Computed values

triclinic Fe3Al2Si3(001)/rhombohedral Al2O3(0001)
functional: r2SCAN+rVV10 with HSE06 band edges
valence band offset (Fe3Al2Si3 relative to Al2O3): 4.11 eV
conduction band offset (Fe3Al2Si3 relative to Al2O3): -3.08 eV